{"compound": "As₂LiSn₂", "system": "film, in (112̄0) orientation,, thickness ≈ 8 Å", "method": "DFT (PBEsol)", "density of states within about 0.2 eV of the Fermi level [states/eV per atom]": 0.311}
{"compound": "rhombohedral Ge₂PbSi", "space_group": "R3m", "method": "DFT (PBE)", "density of states within about 0.2 eV of the Fermi level [states/eV per atom]": 0.160, "mean Fermi velocity [10⁵ m/s]": 6.133}
{"compound": "MoPt2-type Ni₂V", "system": "(010) face, film thickness 7.0 Å", "method": "DFT (PBEsol)", "density of states within about 0.2 eV of the Fermi level [states/eV per atom]": 1.258}
{"compound": "TiTaGe2Si2", "space_group": "C2", "system": "(100) surface, 8.6 Å film", "method": "optB86b-vdW", "density of states within about 0.2 eV of the Fermi level [states/eV per atom]": 0.567}
{"compound": "In", "system": "film, in (0001) orientation,, approximately 14 Å thick, with Cu on the outermost In sites", "method": "DFT (PBEsol)", "remark": "doubtful", "density of states within about 0.2 eV of the Fermi level [states/eV per atom]": 0.381}
{"compound": "PdAuSn8", "space_group": "C222", "method": "r2SCAN meta-GGA", "density of states within about 0.2 eV of the Fermi level [states/eV per atom]": 0.340}
{"compound": "tetragonal Cu₂Se₂Tl", "space_group": "I4/mmm", "system": "(100) face, film thickness 5.7 Å", "method": "r²SCAN+SOC", "density of states within about 0.2 eV of the Fermi level [states/eV per atom]": 0.468}
{"compound": "AlZr₃", "system": "film, in (111) orientation,, approximately 8 Å thick, with Tl on the outermost Al sites", "method": "DFT (PBE)", "density of states within about 0.2 eV of the Fermi level [states/eV per atom]": 1.692}
{"compound": "L12 Co₃Ta", "system": "(111) face, film thickness 8.3 Å", "method": "DFT (PBEsol)", "density of states within about 0.2 eV of the Fermi level [states/eV per atom]": 1.579}
{"compound": "monoclinic MoW", "space_group": "P2₁/m", "system": "(001) face, film thickness 15.6 Å", "method": "AM05", "density of states within about 0.2 eV of the Fermi level [states/eV per atom]": 0.633}
{"compound": "tetragonal Ga₃Ir", "space_group": "P4₂/mnm", "system": "(100) face, film thickness 13.0 Å", "method": "DFT (PBEsol)", "density of states within about 0.2 eV of the Fermi level [states/eV per atom]": 0.385}
{"compound": "cubic Cr₃Te", "space_group": "Fm3̄m", "system": "(110) face, film thickness 6.3 Å", "method": "DFT-LDA", "remark": "doubtful", "density of states within about 0.2 eV of the Fermi level [states/eV per atom]": 1.018, "spin polarisation near the Fermi level [%]": -29.48, "largest spin moment on one atom [μB]": 1.910}